Simulation summary

r2SCAN+rVV10 gives a T-phase (P42/nmc) Hf0.5Zr0.5O2 (100) film with 8 layers of metal ions and vacuum on both sides (Miller indices referred to a 3.6 × 3.6 × 5.2 Å cell, alternating Hf and Zr planes, clean surface) (remark: this method missed its lab check; the film left that phase as it relaxed, and what it became depends on the search) an expansion (+) or contraction (−) of the 1–2 cation layer spacing relative to bulk (numbering starts at the outermost layer, both faces averaged) of -34.9 %, an expansion (+) or contraction (−) of the 2–3 cation layer spacing relative to bulk (numbering starts at the outermost layer, both faces averaged) of 38.0 %, an expansion (+) or contraction (−) of the 3–4 cation layer spacing relative to bulk (numbering starts at the outermost layer, both faces averaged) of -26.4 % and an expansion (+) or contraction (−) of the 4–5 cation layer spacing relative to bulk (numbering starts at the outermost layer, both faces averaged) of 32.0 %. r2SCAN+rVV10 predicts that a free-standing (100) film of 6 cation layers cut from non-polar orthorhombic (Pbcn) HfO2 (indexed on a 4.9 × 5.7 × 5.2 Å cell, with 1 × (O replaced by NH) on each face per 30 Å² cell) (remark: not checked against measurements) has an expansion (+) or contraction (−) of the 1–2 cation layer spacing relative to bulk (numbering starts at the outermost layer, both faces averaged) of -10.2 %, an expansion (+) or contraction (−) of the 2–3 cation layer spacing relative to bulk (numbering starts at the outermost layer, both faces averaged) of 1.7 % and an expansion (+) or contraction (−) of the 3–4 cation layer spacing relative to bulk (numbering starts at the outermost layer, both faces averaged) of -0.6 %. r2SCAN+rVV10 gives an unsupported (110) nanosheet comprising 8 cationic layers of orthorhombic Pca21-ZrO2 (without surface passivation, polar axis along [001]) (remark: this method missed its lab check) an expansion (+) or contraction (−) of the 1–2 cation layer spacing relative to bulk (numbering starts at the outermost layer, both faces averaged) of -17.2 %, an expansion (+) or contraction (−) of the 2–3 cation layer spacing relative to bulk (numbering starts at the outermost layer, both faces averaged) of 8.0 %, an expansion (+) or contraction (−) of the 3–4 cation layer spacing relative to bulk (numbering starts at the outermost layer, both faces averaged) of -5.6 % and an expansion (+) or contraction (−) of the 4–5 cation layer spacing relative to bulk (numbering starts at the outermost layer, both faces averaged) of 3.5 %. r2SCAN+rVV10 gives the 6-cation-layer free-standing (0001) slab of hexagonal wurtzite AlN (P63mc) (2×2 slab, Cl⁻ on the positive side and H⁺ on the negative side, each at a coverage of 3 per 33 Å²) (remark: not checked against measurements) a relative change in interlayer spacing from the bulk value for cation layers 1 and 2 (layer 1 at the positive face of the polarisation) of 1.3 %, a relative change in interlayer spacing from the bulk value for cation layers 2 and 3 (layer 1 at the positive face of the polarisation) of 0.4 %, a relative change in interlayer spacing from the bulk value for cation layers 3 and 4 (layer 1 at the positive face of the polarisation) of 0.4 %, a relative change in interlayer spacing from the bulk value for cation layers 4 and 5 (layer 1 at the positive face of the polarisation) of 0.5 % and a relative change in interlayer spacing from the bulk value for cation layers 5 and 6 (layer 1 at the positive face of the polarisation) of 0.6 %.